DFT results

[r2SCAN+rVV10 with HSE06 band edges] YIr₂(111)/SiS₂(100) (remark: this method failed a lab check: a barrier's change between two metals on one substrate): Ec − EF at the interface = 1.76 eV, EF − Ev at the interface = 2.11 eV
[r2SCAN+rVV10] monoclinic ZrO₂(110) covered by VN(100): closest atomic contact across the interface = 1.97 Å, interface dipole potential = 0.43 eV
[r2SCAN+rVV10 with HSE06 band edges] ferroelectric orthorhombic HfO₂(100)/MgSiN₂(010) heterojunction: band offset VBM(HfO₂) − VBM(MgSiN₂) = -1.15 eV, band offset CBM(HfO₂) − CBM(MgSiN₂) = -0.70 eV
[a dielectric-dependent hybrid + SOC] junction between SrTiO₃ and AgSbO₃ (substrate: SrTiO₃(001)): band offset VBM(SrTiO₃) − VBM(AgSbO₃) = -0.339 eV, calculated Eg(SrTiO₃) = 3.447 eV, calculated Eg(AgSbO₃) = 0.999 eV
[r2SCAN] largely disordered Al on amorphous ZrO2 with 7 O/nm² between them (remark: a learned potential made the glass): work function of the separated electrode = 4.446 eV
[dielectric-dependent PBE0] amorphous Al0.7Y0.3O1.5 on 3C-SiC (remark: a learned potential made the glass; this method failed its lab check): calculated dielectric film band gap (Eg) = 6.579 eV
[r2SCAN with HSE06 band edges] SiGe(110) contacted by ZrIr₃ (remark: this method failed its lab check): Ec − EF at the interface = 0.60 eV, EF − Ev at the interface = 0.44 eV
[r2SCAN+rVV10] cubic GaN(110) covered by HfSe₃(001): interfacial work of separation = 0.38 J/m², closest atomic contact across the interface = 2.98 Å, interface dipole potential = -0.71 eV